DFT results

Crystal  Symmetry  System  Method  Result
orthorhombic HfVP  Pnma, no. 62  relaxed using the r2SCAN functional, b the shortest axis and c the longest  LAK  ballistic conductance per unit area across the (001) plane 0.339 ×10¹⁵ S/m²; ballistic conductance per unit area across the (100) plane 0.346 ×10¹⁵ S/m²; ballistic conductance per unit area across the (010) plane 0.292 ×10¹⁵ S/m²; ballistic conductance per unit area across the (110) plane 0.303 ×10¹⁵ S/m²; ballistic conductance per unit area across the (101) plane 0.341 ×10¹⁵ S/m²; ballistic conductance per unit area across the (011) plane 0.300 ×10¹⁵ S/m²
hexagonal ScRuGe  P6̄2m, no. 189  at the r2SCAN equilibrium geometry  r²SCAN  ballistic conductance per unit area across the (0001) plane 0.538 ×10¹⁵ S/m²; ballistic conductance per unit area across the (101̄0) plane 0.0548 ×10¹⁵ S/m²; ballistic conductance per unit area across the (112̄0) plane 0.0559 ×10¹⁵ S/m²; ballistic conductance per unit area across the (101̄1) plane 0.467 ×10¹⁵ S/m²